DFT results

HSE06 on r2SCAN geometries run on InGaZnO₄ (amorphous, low density, 5.24 g/cm³), nearest metal to an H on metal at interstitial H (charge -1) (remark: such values missed their lab check, which had only other elements; a learned potential made the glass; some sites include a lasting rearrangement of the glass; most sites probably have a lower form) finished: mean absolute ¹¹⁵In NQCC (C_Q) for 10 sites occupied by In = 309 MHz, lowest absolute value of C_Q(¹¹⁵In) across 10 sites occupied by indium = 209 MHz, largest absolute ¹¹⁵In quadrupole coupling constant C_Q among 10 sites where the atom is In = 477 MHz, 1σ spread in the magnitude of C_Q(¹¹⁵In) across 10 In sites = 95 MHz, size of the quadrupole coupling C_Q of ¹¹⁵In (mean over the 5 sites where it's bonded to 4 O and 1 H) = 342 MHz, size of the quadrupole coupling C_Q of ¹¹⁵In (mean over the 5 sites where it's bonded to 5 O and 1 H) = 276 MHz